Calculated properties

2×1 reconstruction of the clean Ge(001) surface, reaction Sb (adatom) + Ge (top layer) → Sb (top layer) + Ge (adatom) (an adatom's exchange into the top layer), 2.56 nm² cell by r²SCAN+rVV10 (remark: not checked against measurements) => reaction energy (negative = exothermic) -0.26 eV
BiReO4 (Cmcm), r2SCAN structure, axes a < c < b by HSE => average carrier speed at the Fermi level 7.93 ×10⁵ m/s
beta-trisilicon tetranitride (P6_3/m), H–Ti complex (H_i–Ti_Si), charge -2, spin 1/2, about Cs symmetry by r²SCAN on HSE06 geometries => integrated spin density summed over all H sites 0.01 electrons, integrated spin density summed over all N sites 0.12 electrons, integrated spin density summed over all Si sites 0.06 electrons, integrated spin density summed over all Ti sites 0.80 electrons
gas-phase reaction AlMe3(NH2Me) → AlMe3 + MeNH2 by a collision-limit estimate on r²SCAN-D4//PBE0-D3(BJ) (remark: not checked against measurements) => common logarithm of an upper bound on the high-pressure-limit rate constant in s⁻¹ at 200 °C 5.9, common logarithm of an upper bound on the high-pressure-limit rate constant in s⁻¹ at 300 °C 8.0, common logarithm of an upper bound on the high-pressure-limit rate constant in s⁻¹ at 400 °C 9.4
Ni2Si (Pnma), randomly placed Ni atoms on Si sites, 6.2 per 100 lattice sites, or 19% of the Si sites by GGA-PBEsol => typical nearest-neighbour Si–Si separation 3.01 Å, typical nearest-neighbor distance from Si to Ni 2.29 Å, typical nearest-neighbour Ni–Ni separation 2.41 Å
substitutional Cl at the O site in a-InGaZnO with In:Ga:Zn = 5:1:3, mean over sites by r²SCAN (remark: a learned potential made the glass; not checked against measurements; the sites that gave a value needn't be typical) => ΔE_rxn of O vacancy filling (½Cl2 reference, charge 0 → +1, E_F = E_C, negative when favored) -1.93 eV, ΔE_rxn of O vacancy filling (½Cl2 reference, charge +2 → +1, E_F = E_C, negative when favored) -1.00 eV
4H-carborundum, Se at the C position, 4H polytype, hexagonal (h) C site, charge +2, no free-carrier scattering, 1e20 defects/cm³, 300 K, relaxation-time approximation by HSE06 (partly with r²SCAN force constants) + T-matrix and Boltzmann transport (remark: the same calculation in r2SCAN missed its lab check on dopants that give free carriers; the defect's scattering is probably a little low) => ν at 50% cumulative κ_L 2.6 THz, phonon MFP at 50% thermal conductivity accumulation 1700 nm
Ti-alloyed polar Pca2₁ ZrO2 with Ti on 6.25% of cation sites, (111) film at +1% biaxial strain, one quasi-random Zr30Ti2O64 cell, lowest unconstrained path found for polarization reversal in 32 formula units by r²SCAN+rVV10 => volume per cation site at the transition state 33.95 Å3, calculated E_g (at the transition state) 3.71 eV